Calculated properties

SrCaO2 (P-3m1), P-3m1 order with 38% unlike pairs
functional: AM05
remark: doubtful: it includes the strain energy of another functional's geometry
ΔE relative to the P-3m1 ordered structure (25% unlike pairs): -0.523 meV atom⁻¹